Simulation summary

Ti on the Si site at the (101) twin boundary in C54 TiSi2, most stable site, one antisite atom per 0.80 nm², with a the shortest axis and c the longest by r2SCAN meta-GGA => shortest Ti-Si distance from the antisite atom 2.52 Å, shortest Ti-Ti distance from the antisite atom 2.67 Å, Bader charge of the Ti antisite atom 0.96 e, Hirshfeld magnetic moment of the Ti antisite atom 0.00 μB, Voronoi volume of the Ti antisite atom 14.5 Å³